A tantalum-for-platinum substitution (4-fold site) in diplatinum silicide (space group P31m, trigonal) (site fraction 1/18) was studied in HSE06 (remark: doubtful: it includes the strain energy of another functional's geometry), where its substitution energy equals 2.2 eV. Within PBEsol, Fe substituting for Cu (site 3 of 4) in HfZrCu6 (space group Pmm2) (1 in 24) is found to have a substitution energy of 0.5 eV. A lead-for-germanium substitution in LaPd$_{2}$GeSb (space group Cmme, orthorhombic) (site fraction 1/6) was studied in PBEsol, where its substitution energy equals 1.1 eV. Within LDA, As substituting for Te (site 4 of 8) in Mg3Cd5Te8 (space group Pm) (1 in 16) (remark: doubtful: it includes the strain energy of another functional's geometry) is found to have a substitution energy of 1.6 eV. Within OFR2, a cadmium-for-rhodium substitution in CrRh$_{3}$ (space group Pm$\bar{3}$m, cubic) (site fraction 1/24) (remark: doubtful: it includes the strain energy of another functional's geometry) is found to have a substitution energy of 0.9 eV. A gallium-for-germanium substitution in beta-SrGeP$_{2}$O$_{8}$ (site fraction 1/4) was studied in r2SCAN+rVV10+SOC (remark: doubtful: it includes the strain energy of another functional's geometry), where its substitution energy equals 1.3 eV. Te substituting for Sb in Ga5AlP4Sb2 (space group Pmm2) (1 in 8) was studied in PBEsol, where its substitution energy equals 0.3 eV. Within PBEsol, a sodium-for-barium substitution in BaCoSO (space group P2$_{1}$/m, monoclinic) (site fraction 1/8) (remark: doubtful) is found to have a substitution energy of 2.4 eV. Within r2SCAN, a bismuth-for-tellurium substitution (site 2 of 4) in Hg$_{8}$SeTe$_{7}$ (space group P$\bar{4}$2m, tetragonal) (site fraction 1/14) is found to have a substitution energy of 1.2 eV. Cl substituting for P in YRu4P12 (space group Im-3) (1 in 24) was studied in PBEsol, where its substitution energy equals 0.7 eV. Within r2SCAN, an indium-for-zinc substitution (site 4 of 7) in CdZn$_{7}$S$_{8}$ (space group Pm, monoclinic) (site fraction 1/14) is found to have a substitution energy of 2.0 eV. A silicon-for-aluminum substitution in Rh$_{3}$CuAl$_{2}$ (space group P4/mmm, tetragonal) (site fraction 1/8) was studied in PBEsol, where its substitution energy equals -0.1 eV. A lead-for-silver substitution in Ti$_{3}$Ag$_{2}$ (space group I4/mmm, tetragonal) (site fraction 1/18) was studied in r2SCAN-L (remark: doubtful: it includes the strain energy of another functional's geometry), where its substitution energy equals 0.1 eV. Within HSE06, a bromine-for-selenium substitution (next to 3 Cr and 1 In) in InCr$_{4}$CoSe$_{8}$ (space group I$\bar{4}$m2, tetragonal) (site fraction 1/16) is found to have a substitution energy of 0.1 eV. Within PET-OMat-S (machine-learned potential), an aluminum-for-zinc substitution (9-fold site) in Pt$_{2}$Zn$_{3}$Sn$_{2}$ (space group P6$_{3}$/mmc, hexagonal) (site fraction 1/18) is found to have a substitution energy of -0.5 eV. Within HSE06, Ba substituting for Rb in Rb2PdSe2 (space group Immm) (1 in 16) (remark: doubtful: it includes the strain energy of another functional's geometry) is found to have a substitution energy of -0.8 eV. Within PET-OMat-S (machine-learned potential), a cadmium-for-aluminum substitution (site 1 of 3) in Sr$_{2}$MgIn$_{3}$Al$_{4}$ (space group P$\bar{4}$m2, tetragonal) (site fraction 1/16) is found to have a substitution energy of -0.2 eV. A silicon-for-phosphorus substitution in In$_{4}$N$_{2}$PAs (space group P$\bar{4}$2m, tetragonal) (site fraction 1/4) was studied in LDA (remark: doubtful: it includes the strain energy of another functional's geometry), where its substitution energy equals 1.5 eV. Within r2SCAN, a zinc-for-silicon substitution in HfNi$_{2}$Si$_{2}$ (space group I4/mmm, tetragonal) (site fraction 1/10) is found to have a substitution energy of 1.6 eV. A cadmium-for-sodium substitution in RbNaS (space group P4/nmm, tetragonal) (site fraction 1/8) was studied in HSE06 (remark: doubtful: it includes the strain energy of another functional's geometry), where its substitution energy equals 2.2 eV. Within PET-OMat-S (machine-learned potential), an indium-for-molybdenum substitution in D019 MoCo$_{3}$ (site fraction 1/6) is found to have a substitution energy of 1.3 eV. An indium-for-tin substitution in Ag$_{2}$CuSnS$_{4}$ (space group I$\bar{4}$, tetragonal) (site fraction 1/4) was studied in AM05 (remark: doubtful: it includes the strain energy of another functional's geometry), where its substitution energy equals 0.2 eV. Within HSE06, Pt substituting for Re in ReSTe (space group I-4m2) (1 in 8) (remark: doubtful: it includes the strain energy of another functional's geometry) is found to have a substitution energy of 1.4 eV. A germanium-for-gallium substitution in AgGa$_{2}$AsSe$_{2}$ (space group I$\bar{4}$m2, tetragonal) (site fraction 1/10) was studied in MACE-MPA-0 (machine-learned potential), where its substitution energy equals 1.0 eV. A zirconium-for-yttrium substitution (next to 3 Bi, 2 Ga and 10 Y) in Y$_{10}$Ga$_{3}$Bi$_{3}$ (space group P$\bar{6}$2m, hexagonal) (site fraction 1/20) was studied in SevenNet-0 (machine-learned potential), where its substitution energy equals 0.7 eV. Within rev-vdW-DF2, Cd substituting for Ga in Mg2PtGaO6 (space group R3) (1 in 4) (remark: doubtful: it includes the strain energy of another functional's geometry) is found to have a substitution energy of 3.1 eV. Within PBEsol, an arsenic-for-selenium substitution (next to 1 Rh and 2 Sb) in a sheet of RhSbSe$_{4}$ (site fraction 1/24) is found to have a substitution energy of 1.3 eV. Cd substituting for Cu (site 1 of 2) in kesterite Cu2ZnGeS4 (space group I-4) (1 in 8) was studied in r2SCAN, where its substitution energy equals 0.9 eV. Pd substituting for Cu (site 2 of 2) in SrCu (space group P63/mmc) (1 in 16) was studied in r2SCAN+rVV10, where its substitution energy equals -1.0 eV. An indium-for-magnesium substitution in CaMg$_{2}$Ir (space group Cmcm, orthorhombic) (site fraction 1/16) was studied in r2SCAN, where its substitution energy equals -0.4 eV. A chromium-for-magnesium substitution in magnesium metasilicate post-perovskite (space group Cmcm, orthorhombic) (site fraction 1/12) was studied in r2SCAN, where its substitution energy equals 3.2 eV. Within r2SCAN+D3(BJ), a bismuth-for-tungsten substitution in WMo$_{3}$Se$_{7}$Te (space group P3m1, trigonal) (site fraction 1/4) is found to have a substitution energy of 5.1 eV.